DFT results

r²SCAN+rVV10 run on short-circuited RhAl(001)/Zn0.67Mg0.33O(0001)/RhAl(001) capacitor with a wurtzite film and Al-terminated electrodes, 8 cation planes thick, ordered alloy with zigzag chains of the rarer cation, CsCl-type RhAl strained to fit the film, single domain, at the interface that the polarization points toward (remark: not checked against measurements; the electrode is strained by up to 5.8%; an interface reacted; the film reconstructed here) finished: surface density of contacts between the film's Mg and the electrode's Al = 2.4 per nm², shortest contact distance between film Mg and electrode Al atoms = 3.05 angstrom, average length of interfacial contacts between Mg atoms of the film and Al atoms of the electrode = 3.08 angstrom